Computed values

Within r2SCAN, AlAs (F-43m) with Zn on 3.12% of the Al sites (6.8×10²⁰ cm⁻³) (periodic array of neutral dopants, at the undoped r2SCAN lattice, no spin-orbit coupling) (remark: the same calculation in HSE06 missed its lab check) is found to have an optical m* (undoped host, RBA, same hole density p) of 0.552 m_e and an unscreened plasma energy Ep for an equal density of holes in the frozen band structure of the undoped crystal of 1.31 eV.